monoclinic FePd4Co4 [No. 12] was studied in r2SCAN, where its net magnetic moment μ equals 1.39 Bohr magnetons per atom.
Cs2MoI3Br3 [P-3m1] (-1% biaxial strain in the (0001) plane) was studied in r2SCAN, where its net magnetic moment μ equals 0.22 Bohr magnetons per atom.
When Fe0.5Ni0.5 (alloy, Fm-3m) is measured, the saturation moment per atom is 1.56 μB (single crystal, 300 K, disordered, volume magnetization). tetrataenite (FeNi) was studied in HSE06, where its net magnetic moment μ equals 1.80 Bohr magnetons per atom.
FeAlGe [I4mm] was studied in SCAN, where its net magnetic moment μ equals 0.33 Bohr magnetons per atom.
Within r2SCAN-L, tetragonal W4Fe [No. 87] (using the Cr4Fe cell parameters) is found to have a net magnetic moment μ of 0.29 Bohr magnetons per atom.
trigonal LaTiAl2O6 [No. 164] was studied in PBEsol, where its net magnetic moment μ equals 0.10 Bohr magnetons per atom.
Within PBEsol, monoclinic Na2ScCrSe4 [No. 10] (uud state) is found to have a net magnetic moment μ of 0.12 Bohr magnetons per atom.
Within PBEsol, monoclinic MnWCo3 [No. 9] is found to have a net magnetic moment μ of 0.76 Bohr magnetons per atom.